Calculated properties

compound; system; theory; remark; total electron-impact ionization cross section at 20 eV [Å²]; total electron-impact ionization cross section at 30 eV [Å²]; total electron-impact ionization cross section at 50 eV [Å²]; total electron-impact ionization cross section at 70 eV [Å²]; total electron-impact ionization cross section at 100 eV [Å²]; total electron-impact ionization cross section at 200 eV [Å²]
gaseous WF6; name: tungsten hexafluoride; binary-encounter-Bethe (BEB) theory on G0W0 levels//ωB97X-D3(BJ); not checked against measurements; 1.07; 4.33; 7.97; 9.64; 10.5; 9.90